Crystal & Symmetry & System & Theory & Result \\
\hline
ordered Mg$_{0.5}$Cd$_{0.5}$O & R-3m & - & r2SCAN's bands fitted to HSE06's (with spin-orbit coupling) & band gap of the bands used, in HSE06 with spin-orbit coupling 2.93 eV \\
LiCd6 & P4/mmm & - & r²SCAN & volume 21.8 Å³/atom \\
Li$_{2}$GeSe$_{3}$ & Cmc2$_{1}$ & - & perturbation theory (r2SCAN) & electronic permittivity, as AMSET was given it 5.2 \\
Ga$_{4}$GeS$_{4}$ & Pa-3 & - & HSE06 & volume 21.4 Å³/atom \\
YHf3N4 & P63/mmc & - & r²SCAN & shear modulus 163 GPa; Young's modulus 400 GPa \\
CaMgAl & Cmcm & - & r²SCAN & shear modulus 33 GPa; Young's modulus 78 GPa \\
Ca$_{4}$Ta$_{2}$O$_{9}$ & P-3c1 & - & Boltzmann equation in r2SCAN & share of the lattice thermal conductivity that is tunnelling between modes at 300 K by the Boltzmann equation in r2SCAN 10.42 %; ratio of the best direction's lattice thermal conductivity to the worst's at 300 K by the Boltzmann equation in r2SCAN 1.08; lattice thermal conductivity in its worst direction at 300 K by the Boltzmann equation in r2SCAN 4.72 W/(m K); mean width of the phonons, as a share of their frequency, at 300 K by the Boltzmann equation in r2SCAN 2.04 %; mean lattice thermal conductivity in r2SCAN at 300 K 4.84 W/(m K) \\
Bi$_{4}$CdSe$_{7}$ & P-3m1 & - & r2SCAN+rVV10 & energy of formation -0.48 eV/atom \\
Tb$_{3}$Tm & I4/mmm & - & r²SCAN & volume 31.6 Å³/atom \\
SrSiO$_{3}$ (strontium metasilicate) & R-3m & - & r²SCAN & lattice thermal conductivity along a at 300 K by the Boltzmann equation in r2SCAN 7.60 W/(m K); lattice thermal conductivity along b at 300 K by the Boltzmann equation in r2SCAN 7.60 W/(m K); lattice thermal conductivity along c at 300 K by the Boltzmann equation in r2SCAN 9.11 W/(m K); free path beyond which half of the heat is carried at 300 K by the Boltzmann equation in r2SCAN 23.7 nm; mean lattice thermal conductivity with one isotope of each element at 300 K by the Boltzmann equation in r2SCAN 8.14 W/(m K); share of the heat-carrying phonons' scattering that is by four-phonon collisions at 300 K by the Boltzmann equation in r2SCAN 7.6 % \\
stannite Cu$_{2}$HgGeTe$_{4}$ & - & - & HSE06 & least vertical distance from the electrons' band to the next, near its edge, in HSE06, up to 5 eV 1.43 eV \\
hexagonal Ni$_{3}$In & - & gap: HSE06, wavelength: 193, period: 100, width: 30, height: 150 & Meep, on r2SCAN & wire-grid extinction ratio at 193 nm 16.2 dB; wire-grid transmittance at 193 nm 27 % \\
Sm$_{2}$(CN$_{2}$)$_{3}$ & R-3c & - & HSE06 & volume 17.5 Å³/atom \\
orthorhombic zinc tin nitride & Pna2$_{1}$ & temperature: 600, carriers: holes, doping: 19 & r²SCAN & ratio of the best axis's peak power factor with holes at 600 K by AMSET to the worst axis's at that doping 1.2; peak figure of merit with holes at 600 K for an assumed lattice 0.60; holes' deformation potential 1.6 eV; electronic permittivity, as AMSET was given it 7.5 \\
Cu$_{2}$HgSiS$_{4}$ & Pmn2$_{1}$ & temperature: 300 & Boltzmann equation in the hybrid HSE06 & mean lattice thermal conductivity at 300 K by the Boltzmann equation in HSE06 1.81 W/(m K); mean width of the phonons, as a share of their frequency, at 300 K by the Boltzmann equation in HSE06 4.43 %; share of the lattice thermal conductivity that is tunnelling between modes at 300 K by the Boltzmann equation in HSE06 7.87 % \\
double perovskite barium indium tantalate & - & - & HSE06 & theoretical least direct gap 5.96 eV \\
Ga3AlP4 & I-42m & - & r²SCAN & volume 20.3 Å³/atom \\
TiV3O9 & Cc & - & r2SCAN+U & volume 15.4 Å³/atom \\
Ba$_{2}$GeTe$_{2}$Se$_{2}$ & P2$_{1}$/m & - & r2SCAN+rVV10 & shear modulus 15 GPa; Young's modulus 38 GPa \\
La$_{3}$ZnCl$_{3}$ & I4$_{1}$32 & - & r²SCAN & ratio of the second-greatest to the greatest of the three principal plasma energies 1; share of sunlight that a flat surface absorbs 65 %; transmittance of daylight through a film 10 nm thick 67 %; plasmonic quality −ε1/ε2 at 633 nm 0.00; reflectance at 633 nm 26 %; contrast of the reflectance between polarisations at 633 nm 0 points \\
RbAgHfTe$_{3}$ & P2$_{1}$/m & - & perturbation theory (r2SCAN) & electronic permittivity, as AMSET was given it 8.5 \\
Lu$_{3}$Cu$_{4}$Si$_{4}$ & Immm & - & r²SCAN & theoretical band gap 0.00 eV \\
Zn$_{4}$BeS$_{5}$ & I-4 & - & r2SCAN, static, by perturbation theory & powder-averaged static d 6.90 pm/V; largest static d for like polarisations 9.42 pm/V \\
Ca$_{6}$TiO$_{8}$ & Fm-3m & - & DD-r2SCANH & theoretical band gap 6.56 eV \\
NdRe2Fe10 & Immm & - & r2SCAN+DMFT at 600 K with a fixed double counting, paramagnetic, with an assumed rate for phonons & resistivity at 600 K by DMFT 89 μΩ cm \\
AgCd$_{2}$InS$_{4}$ & Cm & - & strained cells' stresses (r2SCAN+rVV10) & longitudinal modulus, as AMSET was given it 78 GPa \\
Ta$_{4}$SiC$_{2}$ & Cmcm & - & Ziman's formula (on r2SCAN's electron-phonon coupling, with PBEsol's spin-orbit correction) & rise of the phonon-limited resistivity with temperature at 300 K 0.388 % per K \\
zeta-Ti$_{4}$N$_{3}$ & - & double counting: following, bands: r2scan, kelvin: 600, wavelength: 5000 & r2SCAN+DMFT at 600 K with no U on the anions, paramagnetic, from the conductivity under 0.5 eV & plasma energy of the conductivity under 0.5 eV by DMFT 4.05 eV \\
HgTl$_{6}$ & R-3 & (21-31)-oriented surface & r²SCAN & surface energy 0.31 J/m2 \\
Ca$_{4}$PBr$_{5}$ & C2/m & temperature: 300, bands: hse06, carriers: electrons, doping: 19 & AMSET without the carriers' screening of phonons (r2SCAN's bands fitted to HSE06's, with spin-orbit coupling) & Seebeck coefficient with 10¹⁹ electrons per cm³ at 300 K by AMSET -277 μV/K; peak power factor with electrons at 300 K by AMSET 3.1 μW/(cm K²); peak power factor with electrons at 300 K by AMSET along the best axis 4.1 μW/(cm K²); ratio of the best axis's peak power factor with electrons at 300 K by AMSET to the worst axis's at that doping 1.8; peak figure of merit with electrons at 300 K for an assumed lattice 0.08 \\
KRuF$_{6}$ (potassium hexafluororuthenate(V)) & R-3m & - & r²SCAN & net moment 0.00 μB/atom \\
Li$_{2}$SnSeS$_{2}$ & Cmc2$_{1}$ & (100)-oriented surface & r2SCAN+rVV10 & ionization energy 6.15 eV \\